Calculated properties

PBE0-D3(BJ)/SMD//B3LYP-D4 run on HF-mediated hydrolytic B-O cleavage of B(OH)2-OSi(OH)3 (a cluster representing borosilicate glass) in water, 3 further explicit waters, etchant at 1 mol/L, associative path (remark: this method missed its lab check) finished: Δ‡G at 25 °C (greatest increase from the reactants or any preceding local minimum) = 52.6 kJ mol⁻¹, log₁₀(k_TST/s⁻¹) per bond (25 °C, [etchant] = 1 M) = 3.6
r2SCAN-D4/SMD//B3LYP-D4 run on aqueous Ge–Sn oxidation reaction between H2O2 and the Ge(OH)3–SnH3 molecular cluster model of GeSn, 3 further explicit waters, etchant at 1 mol/L, an alternative to the lowest path found, multistep oxidation (remark: this method missed its lab check) finished: Δ‡G at 25 °C (greatest increase from the reactants or any preceding local minimum) = 95.0 kJ mol⁻¹
ωB97M-V/SMD//B3LYP-D4 run on hydrolytic cleavage of the silicon–oxygen bond of the SiO2 model compound SiF3-OSi(OH)3 by H2O in an aqueous medium, 3 further explicit waters, in pure water, associative path (remark: this method missed its lab check) finished: Δ‡G at 25 °C (greatest increase from the reactants or any preceding local minimum) = 27.2 kJ mol⁻¹, log10 of the reaction rate per bond in 1/s from the Eyring equation for pure water at 25 °C = 8.0
ωB97M-V/C-PCM//B3LYP-D4 run on aqueous reaction of the HF2⁻ ion with Zr(OH)3–OSi(OH)3 (a molecular model of zirconium silicate) to cleave the Zr–O linkage, 3 further explicit waters, etchant at 1 mol/L, a path on which the metal first binds the new group (remark: this method missed its lab check; the metal has fewer neighbors than in many solids, so may react far more easily than its film; the metal may hold too few waters; ωB97M-V's barriers on metals are below measured ones; forms with a further bridge, which can be much lower, were left out) finished: Δ‡G at 25 °C (greatest increase from the reactants or any preceding local minimum) = 64.2 kJ mol⁻¹, log₁₀(k_TST/s⁻¹) per bond (25 °C, [etchant] = 1 M) = 1.5
LC-ωPBE-D3(BJ)/SMD//B3LYP-D4 run on wet-etch step in which aqueous F⁻ breaks the Si-H bond on silicon (modeled as the cluster Si(SiH3)(OH)2-H), 3 further explicit waters, etchant at 1 mol/L, an alternative to the lowest path found, associative path (remark: this method missed its lab check) finished: Δ‡G at 25 °C (greatest increase from the reactants or any preceding local minimum) = 80.9 kJ mol⁻¹
ωB97M-V/SMD//B3LYP-D4 run on HF2⁻ attack on Si(SiH3)3–Br (molecular model of silicon after a halogen etch) in water with rupture of the Si–Br bond, 3 further explicit waters, etchant at 1 mol/L, associative path (remark: this method missed its lab check; rough, as its top isn't a saddle) finished: Δ‡G at 25 °C (greatest increase from the reactants or any preceding local minimum) = 49.3 kJ mol⁻¹, log₁₀(k_TST/s⁻¹) per bond (25 °C, [etchant] = 1 M) = 4.2
PBE0-D3(BJ)/SMD//B3LYP-D4 run on aqueous Ga(OH)2(H2O)-PH2 + OH⁻ reaction (Ga–P cleavage, GaP cluster model), 1 further explicit water, etchant at 1 mol/L, hydrolysis (remark: this method missed its lab check; the metal has fewer neighbors than in many solids, so may react far more easily than its film; the metal may hold too few waters; with so few waters the separated reactants lie too high, so the etchant seems too reactive; ωB97M-V's barriers on metals are below measured ones) finished: Δ‡G at 25 °C (greatest increase from the reactants or any preceding local minimum) = 102.3 kJ mol⁻¹, log₁₀(k_TST/s⁻¹) per bond (25 °C, [etchant] = 1 M) = -5.1
ωB97M-V/SMD//B3LYP-D4 run on aqueous cleavage of the Al-O bond of [Al(OH)3-OSi(OH)3]⁻ (a cluster model of a silicate of Al) by HF with H3O⁺, 3 further explicit waters, etchant at 1 mol/L, its parts already together, a path on which the metal first binds the new group (remark: this method missed its lab check; the metal has fewer neighbors than in many solids, so may react far more easily than its film; the metal may hold too few waters; ωB97M-V's barriers on metals are below measured ones; forms with a further bridge, which can be much lower, were left out) finished: Δ‡G at 25 °C (greatest increase from the reactants or any preceding local minimum) = 40.5 kJ mol⁻¹, base-10 logarithm of the per-bond Eyring rate in s⁻¹ at 25 °C and a pre-associated etchant concentration of 1 mol L⁻¹ = 5.7
PBE0-D3(BJ)/SMD//B3LYP-D4 run on reaction of Si(SiH3)(OH)2-SiH3 (a silicon cluster model) with H3O⁺ in water that hydrolyzes the Si–Si bond, 3 further explicit waters, etchant at 1 mol/L, an alternative to the lowest path found, associative path (remark: this method missed its lab check; probably too high, as the hydronium must stay beside the bond) finished: Δ‡G at 25 °C (greatest increase from the reactants or any preceding local minimum) = 144.0 kJ mol⁻¹
LC-ωPBE-D3(BJ)/SMD//B3LYP-D4 run on the aqueous cleavage of the Si-N bond of Si(NH2)2F-NHSiH3 (a cluster model of silicon nitride) by NH2O⁻, 3 further explicit waters, etchant at 1 mol/L, associative path (remark: this method missed its lab check; probably overstates the barrier, as another protonated group would leave first; ωB97M-V's Si-N barriers are far below those from measured etch rates) finished: Gibbs free energy barrier at 25 °C (largest rise from the reactants or any preceding minimum, including off-path minima) = 62.2 kJ mol⁻¹, log₁₀(k_TST/s⁻¹) per bond (25 °C, [etchant] = 1 M) = 1.9
ωB97M-V/C-PCM//B3LYP-D4 run on the aqueous cleavage of the In-As bond of In(OH)2(H2O)-AsH2 (a cluster model of InAs) by HCl, 3 further explicit waters, etchant at 1 mol/L, its parts already together, a path on which the metal first binds the new group (remark: this method missed its lab check; the metal has fewer neighbors than in many solids, so may react far more easily than its film; the metal may hold too few waters; ωB97M-V's barriers on metals are below measured ones) finished: Δ‡G at 25 °C (greatest increase from the reactants or any preceding local minimum) = 118.5 kJ mol⁻¹, base-10 logarithm of the per-bond Eyring rate in s⁻¹ at 25 °C and a pre-associated etchant concentration of 1 mol L⁻¹ = -8.0
ωB97M-V/C-PCM//B3LYP-D4 run on the aqueous cleavage of the Si-O bond of SiF3-OSiH3 (a cluster model of SiO2) by H2PO4⁻, 3 further explicit waters, etchant at 1 mol/L, an alternative to the lowest path found, associative path (remark: this method missed its lab check) finished: Δ‡G at 25 °C (greatest increase from the reactants or any preceding local minimum) = 38.2 kJ mol⁻¹